Calculations on a Lu dopant on an Y site (16-fold site) in Ni3Y (C2/m, No. 12) (sublattice concentration 1/9) with DFT (PBEsol) yield a substitution energy E_sub of -0.2 eV.